[DFT-r2SCAN] rhenium–alumina interface (remark: a learned potential made the glass): work function of the separated electrode = 4.484 eV, ideal work of separation with unrelaxed surfaces = 2.313 J/m^2
[r2SCAN+rVV10] palladium(111) on Ba5Nb4O15(0001) (remark: this method failed a lab check: work of separation): ideal work of separation = 0.76 J/m^2
[r2SCAN+rVV10] Nb3Te4(10-10) on silicon(100): shortest interatomic distance across the interface = 2.51 angstrom, interface dipole potential step ΔV = -1.42 eV
[r2SCAN+rVV10] zirconium digermanide (001) on lanthanum gallate (100) (remark: this method failed a lab check: work of separation): ideal work of separation = 1.35 J/m^2
[r2SCAN+rVV10] zirconium triselenide (001) on monoclinic alumina(100): ideal work of separation = 0.33 J/m^2, shortest interatomic distance across the interface = 3.25 angstrom, interface dipole potential step ΔV = -0.19 eV
[a dielectric-dependent hybrid + SOC] interface of CaHf0.25Sn0.75O3 with SrSn0.5Ti0.5O3, pseudomorphic on CaHf0.25Sn0.75O3(001) (remark: this method failed a lab check: barrier for electrons): conduction band offset E_c(SrSn0.5Ti0.5O3) − E_c(CaHf0.25Sn0.75O3) = -0.056 eV
[r2SCAN with HSE06 band edges] erbium monosilicide on top of silicon(111), with Te segregation (remark: this method failed its lab check; 4f levels left out): barrier height Φ_Bn = 0.61 eV, barrier height Φ_Bp = 0.50 eV
[dielectric-dependent PBE0] 4H-SiC–Sr0.7Ta0.3O1.45 interface (remark: a learned potential made the glass): calculated E_g (insulator) = 5.495 eV
[r2SCAN+rVV10] Ti2AlN(0001) on hexagonal molybdenum disulfide (0001) (remark: this method failed a lab check: work of separation): ideal work of separation = 2.05 J/m^2
[r2SCAN+rVV10] AgScO2(01-12) on germanium(100): ideal work of separation = 1.08 J/m^2, shortest interatomic distance across the interface = 1.88 angstrom, interface dipole potential step ΔV = -0.60 eV
[r2SCAN with HSE06 band edges] largely disordered LaPt–hafnium oxide interface, with 7 O/nm² at the interface (remark: a learned potential made the glass; doubtful): barrier height Φ_Bp = 4.232 eV
[r2SCAN+rVV10] molybdenum disilicide (001) on ScAlN2(010) [wurtzite (10-10)] (remark: this method failed a lab check: work of separation): ideal work of separation = 2.28 J/m^2
[DFT-r2SCAN] Te in place of Ge or Si at the interface of Si0.75Ge0.25 on Si(001), 1.69×10¹⁴ per cm² (remark: the alloy is an ordered stand-in): energy for Si-site substitution in the second Si0.75Ge0.25 atomic layer with respect to the main interfacial site = 0.04 eV, substitutional impurity energy on the germanium site in the bulk region of Si0.75Ge0.25, referenced to the principal interface site = 0.21 eV, substitutional impurity energy on the silicon site in the bulk region of Si0.75Ge0.25, referenced to the principal interface site = 0.03 eV
[DFT-HSE06] As_Si substitutional impurity at the Ti5Si3(0001)∥Si(111) interface, 1.95×10¹⁴ per cm² (remark: another sort of site lies lower; the contact is strongly strained; an idealized interface; the same calculation in r2SCAN failed its lab check): ΔE vs. main interface site (Si site, Si interior) = 1.28 eV, energy change on moving the impurity from the main interface site to a substitutional site in the third atomic layer of Si = 0.57 eV, energy for Si-site substitution in the second Ti5Si3 atomic layer with respect to the main interfacial site = 0.00 eV, energy of an interstitial at the interface relative to the main interface site = -0.57 eV, substitutional impurity energy on the silicon site in the bulk region of Ti5Si3, referenced to the principal interface site = 0.18 eV
[r2SCAN+rVV10] Fm-3m Co(110) on I23 Bi12SiO20(110) (remark: this method failed a lab check: work of separation): ideal work of separation = 1.53 J/m^2
[r2SCAN+rVV10] zinc hexafluorostannate (01-12) on silicon carbide (110) (F-43m): ideal work of separation = 1.71 J/m^2, shortest interatomic distance across the interface = 1.65 angstrom, interface dipole potential step ΔV = 0.23 eV
[DFT-r2SCAN] crystalline NbPd–zirconia interface, with 4.5 O/nm² at the interface (remark: a learned potential made the glass; this method failed its lab check): effective workfunction Φ_eff = 4.106 eV
[r2SCAN+rVV10] HoTl(100) on potassium iodide (100) (remark: this method failed a lab check: work of separation): ideal work of separation = 0.37 J/m^2
[DFT-r2SCAN] ScPd3 on top of silicon(100): specific interface energy γ_i = 0.11 J/m^2
[r2SCAN+rVV10] divanadium carbide (111) on thorium monotelluride (100): ideal work of separation = 4.00 J/m^2, shortest interatomic distance across the interface = 2.43 angstrom, contact potential difference (CPD) = 0.04 eV
[r2SCAN+rVV10] interface between CuAu(101) and zircon-structured hafnium silicate (100) (remark: this method failed a lab check: a work of adhesion's change between two substrates): ideal work of separation = 0.71 J/m^2, W_adh (upper limit 2 × metal surface energy) = 0.71 J/m^2, wetting angle = 120 degrees
[DFT-HSE06] TiN(001) contact to Si(001) with gallium substituted for silicon at the interface, 1.35×10¹⁴ per cm² (remark: a coarse k-mesh; an idealized interface; the same calculation in r2SCAN failed its lab check): electron Schottky barrier height shift, doped minus undoped = 0.15 eV
[r2SCAN+rVV10] zirconium nitride (100) contact to 1L-ZrS2: work of separation without relaxation = 1.957 J/m^2, interlayer distance = 2.648 angstrom, work function Φ of the contact = 2.166 eV, vacuum level shift on adding the 2D layer = 3.034 eV
[DFT-r2SCAN] cobalt monosilicide on top of silicon(100), with Be segregation: specific interface energy γ_i = 1.50 J/m^2